rVV10 run on 1T-Se2Sn, +4.5% uniaxial strain parallel to [11-20] finished: lowest optical phonon at the zone centre (negative if imaginary) = 107.7 cm⁻¹
PBEsol+D4 run on rhombohedral InKO2 (R-3m), lattice fixed to that of KLuO2 finished: lowest optical phonon at the zone centre (negative if imaginary) = 105.1 cm⁻¹, mean electronic relative permittivity = 4.010, long-wavelength refractive index (mean over directions) = 2.002, birefringence (extraordinary less ordinary index) = -0.207
rev-vdW-DF2 run on hexagonal Se2SnTa (P-6m2), -0.75% uniaxial strain parallel to [1-100] finished: lowest optical phonon at the zone centre (negative if imaginary) = 27.26 cm⁻¹
PBEsol run on rhombohedral perovskite CuLaO3, (10-10) biaxial strain, ε = -1% finished: lowest optical phonon at the zone centre (negative if imaginary) = 64.84 cm⁻¹
r²SCAN run on rhombohedral CNi3, (10-10) biaxial strain, ε = -1% finished: lowest optical phonon at the zone centre (negative if imaginary) = 131.4 cm⁻¹
r²SCAN run on Ca3Ga2O6 (I4/mmm), at 9 GPa finished: lowest optical phonon at the zone centre (negative if imaginary) = 102.3 cm⁻¹, mean electronic relative permittivity = 3.699, long-wavelength refractive index (mean over directions) = 1.923
HSE06 run on tetragonal CuGe3Sr (I4mm), lattice fixed to that of SrPtGe3 finished: lowest optical phonon at the zone centre (negative if imaginary) = 91.64 cm⁻¹
PET-OMat-S (machine-learned potential) run on tetragonal NbPtSi2 (P4/nmm), lattice fixed to that of NbNiSi2 finished: lowest optical phonon at the zone centre (negative if imaginary) = -43.02 cm⁻¹
PBEsol run on tetragonal Ag4O3 (I41/amd), lattice fixed to that of Cu4O3 finished: lowest optical phonon at the zone centre (negative if imaginary) = -172.1 cm⁻¹
r²SCAN run on hexagonal Fe5W (P-62m) finished: lowest optical phonon at the zone centre (negative if imaginary) = 155.8 cm⁻¹
PET-OMat-S (machine-learned potential) run on monoclinic BrMgSbTe2 (C2/m) finished: lowest optical phonon at the zone centre (negative if imaginary) = 31.03 cm⁻¹
rVV10 run on hexagonal MoTe4V (P-6m2), -3% uniaxial strain parallel to [1-100] finished: lowest optical phonon at the zone centre (negative if imaginary) = 21.29 cm⁻¹